DD-PBE0 on HSE06 geometries run on rutile (TiO2), Ni-for-Ti substitution, charge -2, spin 1, about D2h symmetry, nucleus: Ni with 6 O at 2.04 to 2.05 Å, part of the defect and with the most spin (remark: transition-metal guests' couplings missed their lab check; the orbital term is left out, and may be large) finished: dipolar hyperfine parameter T for ⁶¹Ni (A∥ = A_iso + 2T) = -4.65 MHz